Compound & System & Theory & Remark & Result \\
\hline
bare Ru(0001) surface & tris(acetylacetonato)ruthenium adsorbed on a full inhibitor layer of (dimethylamino)trimethylsilane (bound by SiMe3(NMe2) → SiC5H14N* + ½ H2; 1.9 per nm²), less one molecule per cell,, surface cell area 1.57 nm², p = 10 Pa & transition-state theory on r2SCAN+rVV10 & not checked against measurements; with estimated vibrations & log₁₀ of the equilibrium fractional surface coverage of the undissociated molecule at 250 °C, reactions excluded -5.1 \\
amorphous HfO$_{2}$ surface bearing 6.7 OH groups per nm² & H2O adsorbed on a full inhibitor layer of isopropanol (bound by iPrOH + OH* → C3H7O* + H2O; 5.0 per nm²), surface cell area 1.19 nm², p = 10 Pa & transition-state theory on r2SCAN+rVV10 & this method missed its lab check on layers' densities and losses; one patch of a glass that a learned potential made & log₁₀ of the equilibrium fractional surface coverage of the undissociated molecule at 250 °C, reactions excluded -5.0 \\
bare TiN(100) slab & MoCl5 adsorbed on a full inhibitor layer of 1,3-diisopropylimidazol-2-ylidene (bound by IiPr → C9H15N2* + ½ H2; 1.7 per nm²), less one molecule per cell,, surface cell area 1.78 nm², p = 10 Pa & transition-state theory on rev-vdW-DF2//r2SCAN+rVV10 & not checked against measurements; its electronic state is in doubt; with estimated vibrations & log₁₀ of the equilibrium fractional surface coverage of the undissociated molecule at 400 °C, reactions excluded 0.0 \\
bare W(110) surface & MoF6 adsorbed on a full inhibitor layer of (dimethylamino)trimethylsilane (bound by SiMe3(NMe2) → SiC5H14N* + ½ H2; 2.0 per nm²), surface cell area 1.48 nm², p = 10 Pa & transition-state theory on rev-vdW-DF2//r2SCAN+rVV10 & not checked against measurements; with estimated vibrations & log₁₀ of the equilibrium fractional surface coverage of the undissociated molecule at 400 °C, reactions excluded -0.2 \\
methylated amorphous SiO2 (a model of SiOCH), with 2.8 Si-CH3 and 1.4 OH per nm² & bis(N,N'-diisopropylacetamidinato)manganese adsorbed on a full inhibitor layer of (dimethylamino)trimethylsilane (bound by SiMe3(NMe2) + H* → SiC3H9* + C2H7N; 0.7 per nm²), 1.45 nm² cell, gas at 10 Pa & transition-state theory on rev-vdW-DF2//r2SCAN+rVV10 & not checked against measurements; one patch of a glass that a learned potential made; the slab may have a lower form; with estimated vibrations & log₁₀ of the equilibrium fractional surface coverage of the undissociated molecule at 250 °C, reactions excluded -8.2 \\
bare Cu(111) surface & bis(ethylcyclopentadienyl)ruthenium adsorbed on a full inhibitor layer of (dimethylamino)dimethyl(octyl)silane (bound by SiMe2(nOct)(NMe2) → SiC12H28N* + ½ H2; 1.3 per nm²), surface cell area 1.48 nm², p = 10 Pa & transition-state theory on optB88-vdW//r2SCAN+rVV10 & not checked against measurements; with estimated vibrations & log₁₀ of the equilibrium fractional surface coverage of the undissociated molecule at 250 °C, reactions excluded -5.8 \\